B_Si defect near the polar-face SiO2/4H-SiC interface, 1.5 Å into the amorphous SiO2 from interface 2, the C face, (000-1), of 4H-SiC against SiO2, at a site bonded to 1 C + 3 O
functional: TASK
remark: one site in one model; the same calculation in HSE06 missed its lab check
transition level above valence band of 4H-SiC (0/-1): 0.95 eV